Crystal, System, Theory, Remark, Result
vacuum-separated Hf0.5Zr0.5O2 (-111) slab containing 8 cation layers and constructed from the monoclinic structure (space group P21/c), "Hf and Zr ordered in alternating planes, 4 × (O → 2 F) per face per 44 Å² surface cell", r2SCAN+rVV10, not checked against measurements, mean bond length of F bound to 1 cation (at the face with the higher vacuum level) 1.88 Å; mean Bader charge of F bound to 1 cation (at the face with the higher vacuum level) -0.64 e; mean d(M–F_2c) on the higher-E_vac face 2.15 Å; ⟨q_Bader⟩ of F bound to 2 cations at the higher-E_vac surface -0.72 e; mean d(M–F_3c) on the higher-E_vac face 2.27 Å; ⟨q_Bader⟩ of F bound to 3 cations at the higher-E_vac surface -0.79 e
"free-standing HfO2 slab (parent phase: polar orthorhombic Pca21, orientation: (101), cation layers: 6)", "Ps along c, 1 × (F⁻ adsorbed on the + face, F replacing O on the − face) per cell of area 36 Å²", r2SCAN+rVV10, not checked against measurements, mean bond length of F bound to 1 cation (at the polarization's positive face) 1.93 Å; mean Bader charge of F bound to 1 cation (at the polarization's positive face) -0.73 e; ⟨dM–O⟩ for μ_2-O at the positive polar surface 2.00 Å; mean Bader partial charge on oxygen atoms bridging 2 cations at the face toward which the polarization points -1.27 e; ⟨dM–O⟩ for μ_3-O at the positive polar surface 2.12 Å; mean Bader partial charge on oxygen atoms bridging 3 cations at the face toward which the polarization points -1.31 e
"free-standing ZrO2 slab (parent phase: polar orthorhombic Pca21, orientation: (111), cation layers: 8)", "polar axis along c, 4 O per surface replaced by 2 F each, per 46 Å² cell", r2SCAN+rVV10, not checked against measurements, mean bond length of F bound to 1 cation (at the polarization's positive face) 1.89 Å; mean Bader charge of F bound to 1 cation (at the polarization's positive face) -0.65 e; ⟨dM–F⟩ for μ_2-F at the positive polar surface 2.17 Å; mean Bader partial charge on fluorine atoms bridging 2 cations at the face toward which the polarization points -0.76 e; ⟨dM–F⟩ for μ_3-F at the positive polar surface 2.27 Å; mean Bader partial charge on fluorine atoms bridging 3 cations at the face toward which the polarization points -0.79 e